Simulation summary

At the DFT-PBE level, h-WO3 [#191] shows a total energy with respect to the Pbcm structure of 33.00 meV per atom.